First-principles data

compound; symmetry; functional; remark; relative energy vs. the wurtzite polymorph [meV atom⁻¹]
rock salt lithium bromide; Fm-3m; PBEsol; -; -15.24
GaSb (gallium antimonide); -; LDA; doubtful: it includes the strain energy of another functional's geometry; -12.01